Simulation summary

Task: estimate the MACE-MPA-0+D3(BJ) (machine-learned potential) result for tetragonal K2HgSiSe4 (space group I-42m).
Answer: mean atomic volume 27.2 Å3/atom

Q: What does vdW-DF-C09 give for monoclinic AsS2 (space group C2/m)?
A: The directionally averaged hole effective mass (harmonic mean) is 0.378 m_e.

Task: estimate the SevenNet-l3i5 (machine-learned potential) result for tetragonal Ta2Pd2AlIn (space group P-4m2).
Answer: min. optical phonon freq. at Γ (imag. as negative) 83.55 1/cm

Q: What does PET-OMat-S (machine-learned potential) give for Nb4Co3Ni3Cu2 (space group Pm)?
A: The Voigt–Reuss–Hill shear modulus is 74.37 GPa, the Young's modulus (Voigt–Reuss–Hill average) is 196.9 GPa, the Poisson's ratio (Hill) is 0.324, the polycrystalline longitudinal elastic wave velocity vl is 5.636 km/s, the vt (polycrystal) is 2.875 km/s and the Debye temperature ΘD from the average sound velocity is 406.9 K.

Q: What does r2SCAN meta-GGA give for orthorhombic MnOs6Ga6 (space group Immm)?
A: The net magnetic moment μ is 0.69 μB per atom.

Task: estimate the r2SCAN meta-GGA result for orthorhombic PtPd4Cu3 (space group Pmmm).
Answer: D_calc 12.22 g/cm3, average nearest-neighbor distance ⟨dNN⟩ 2.647 Å, cell parameter a 3.714 Å, b 3.883 Å, c 7.648 Å and average Pd-site bond length (12 nearest neighbors) 2.693 Å

Task: estimate the r2SCAN meta-GGA result for trigonal MgCd3SeTe3 (space group P3m1) ((0001) plane strained biaxially by -3.6%).
Answer: mean atomic volume 31.8 Å3/atom

Q: What does MACE-MPA-0 (machine-learned potential) give for quaternary Heusler CrFeCoGe?
A: The mean atomic volume is 11.7 Å3/atom.